Calculations on an O atom (bonded to 1 In, 1 Ga and 1 Zn at 1.81 to 2.04 Å) in low-density amorphous structure of InGaZnO<sub>4</sub> at 5.24 grams per cubic centimetre (quenched sample no. 7, free of defects) with r²SCAN (remark: such values missed their lab check; a learned potential made the glass) yield a quadrupole coupling C_Q of ¹⁷O of 5.72 MHz and a field-gradient asymmetry η of 0.19.

With transition-state theory on r2SCAN+rVV10, we obtain for the reaction O-[C10H23Si]* + Ru(EtCp)2 → O-Ru(EtCp)* + [C10H23Si]EtCp (Ru(EtCp)2 = bis(ethylcyclopentadienyl)ruthenium) at a full inhibitor layer of (dimethylamino)dimethyl(octyl)silane (bound by SiMe2(nOct)(NMe2) + H* → SiC10H23* + C2H7N; 0.7 per nm²) on methyl-terminated amorphous SiO<sub>2</sub> with residual OH (2.8 Si-CH<sub>3</sub> and 1.4 OH per nm²), a model of SiOCH (at a gas pressure of 10 Pa, in a 1.45 nm² simulation cell) (remark: not checked against measurements; a higher saddle may lie on the way; from a constrained structure, not a true saddle; one patch of a glass that a learned potential made; the slab may have a lower form; with estimated vibrations) a log10 of the net rate per site in s⁻¹, ignoring competing reactions (150 °C) of -40.5, a log10 of the net rate per site in s⁻¹, ignoring competing reactions (250 °C) of -31.8 and a log10 of the net rate per site in s⁻¹, ignoring competing reactions (350 °C) of -26.0.

With RPBE-D3//r2SCAN+rVV10, we obtain for NiCp2 adsorbed on fluorinated monoclinic HfO2(-111), with 18.3 F per nm² (molecularly adsorbed at 0.76 per nm²) (remark: not checked against measurements; the surface is metastable, as it has a lower form; a bond of the surface opens) an adsorption energy (negative if bound) of -0.52 eV.

With r2SCAN+rVV10//rev-vdW-DF2, we obtain for the reaction cyclo[CH(SiH<sub>3</sub>)CHCHCHCH]* → (Cp)* + SiH<sub>3</sub>* on Si-terminated NiSi<sub>2</sub>(111) (remark: the same calculation in rev-vdW-DF2 missed its lab check) an activation barrier from the adsorbed reactant of 1.44 eV and an energy of the transition state relative to the gas-phase reactant of -0.05 eV.

With r2SCAN+rVV10//rev-vdW-DF2, we obtain for the step TiHI3* + H* → TiI3* + H2* on the Al-terminated γ-TiAl(110) surface (remark: the same calculation in rev-vdW-DF2 missed its lab check; the saddle is only one stage's, and another may be higher; a lower path, on which other bonds change too, may exist; DFT didn't follow the whole path; the slab's lower magnetic state isn't used) an activation barrier from the separately adsorbed reactants of 1.45 eV.

With r²SCAN, we obtain for an H-occupied O vacancy in amorphous In-Sn oxide with In:Sn = 9:1 (-1 charge state, H–In bond lengths 1.90 Å and 2.02 Å, shortest H···O distance 2.64 Å) (remark: a learned potential made the glass; this method's wavenumbers just missed their lab check) a highest harmonic wavenumber of H of 1326 cm-1 and a Bader charge of H of -0.48 e.

Calculations on AlCl3 adsorbed on β-Si3N4(10-10) with 4.5 NH2 and 4.5 NH per nm² (coverage 0.76 per nm², intact) with r2SCAN+rVV10 (remark: not checked against measurements) yield an adsorption energy (against half a free Al2Cl6 molecule) of -1.97 eV.

Calculations on the point defect B<sub>Zr</sub> in monoclinic zirconium oxide [P2<sub>1</sub>/c] (charge state -1, B relaxed off-center, resembling an interstitial–vacancy pair) with PBEsol yield an on-site force constant of B (softest direction) of 14.8 eV/Å², an on-site force constant of B (intermediate direction) of 38.6 eV/Å² and an on-site force constant of B (stiffest direction) of 51.5 eV/Å².